Computed values

| formula | method | spacing [Å] |
|---|---|---|
| film of Au(111) on Bi2O3(010) | r²SCAN+rVV10 | 2.37 |
| film of Pb(111) on TiC(110) | r²SCAN+rVV10 | 2.05 |
| film of Nb(110) on CaF2(110) | r²SCAN+rVV10 | 2.46 |
| film of Co(0001) on 4H-type SiC(11−20) | r²SCAN+rVV10 | 1.80 |
| Ir(111) on TiO2(110) (rutile structure) | r²SCAN+rVV10 | 1.96 |
| film of Ni(111) on La2SiO5(−101) | r²SCAN+rVV10 | 1.65 |
| film of Pt(001) on LaGaO3(120) | r²SCAN+rVV10 | 1.85 |
| film of Rh(001) on CdF2(111) | r²SCAN+rVV10 | 2.07 |
| TiN(001) on CdF2(110) (fluorite structure) | r²SCAN+rVV10 | 1.96 |
| film of Co(0001) on MoSi2(001) | r²SCAN+rVV10 | 1.83 |
| film of Zr(0001) on Hf-terminated SrHfO3(010) | r²SCAN+rVV10 | 1.51 |
| film of La(001) on BAs(110) | r²SCAN+rVV10 | 2.10 |
| film of Os(0001) on MgF2(110) | r²SCAN+rVV10 | 2.20 |
| film of Al(111) on Sr-terminated SrVO3(001) | r²SCAN+rVV10 | 2.46 |
| film of Co(0001) on Zr-terminated CaZrO3(010) | r²SCAN+rVV10 | 1.60 |
| film of Sb(0001) on BeAl2O4(101) | r²SCAN+rVV10 | 2.18 |